Calculated properties

formula  symmetry  method  ionization energy [eV]
monoclinic BiTeS3 (11-1)  P21/m  r2SCAN+rVV10  5.4